[rev-vdW-DF2//r²SCAN+rVV10] W(110), with half a layer of O in threefold hollows (2×1), etch step *W + *OH + HF(g) → *W-F + H2O(g) (HF turning OH into H2O; once the site has reacted with 1 HF), 1.13 nm² cell (remark: not checked against measurements): ΔE_ads before reaction (negative if bound) = -0.56 eV, ΔE_rxn (separated reactants → separated products) = 0.38 eV, minimum ΔE_rxn over the sites sampled (separated reactants → separated products) = 0.26 eV, reaction energy to the adsorbed products, referenced to the separated reactants, excluding desorption = -0.61 eV